HISS predicts that near-interface N_Si in SiO₂/4H-SiC (polar faces) (in 4H-SiC, 0.6 Å from C-face SiO₂/4H-SiC(0001̄) interface 2, site coordinated by 4 C) (remark: one site in one model; one charge is only metastable; includes a wider rearrangement of the stack; its depth differs with its charge; the same calculation in HSE06 missed its lab check) has a (+3/+2) charge transition level above the VBM of 4H-SiC of -1.22 eV and a (+2/+1) charge transition level above the VBM of 4H-SiC of -0.54 eV.